First-principles data

With r2SCAN+U shifted to the HSE06 gap, we obtain for Ni2SiP4O14 [C2/c, monoclinic] a refractive index at long wavelengths of 1.62, an electronic permittivity of 2.63, a refractive index at 589 nm of 1.63, a birefringence at long wavelengths of 0.028, a birefringence at 589 nm of 0.029 and a Abbe number of 74.
With r2SCAN+rVV10 shifted to the HSE06 gap, we obtain for Tl3Bi2InS6 [C2/m] a refractive index at long wavelengths of 3.34, an electronic permittivity of 11.2, a refractive index at 589 nm of 4.13, a birefringence at long wavelengths of 0.118, a birefringence at 589 nm of 0.287 and an onset of direct absorption at 1 per μm of 1.75 eV.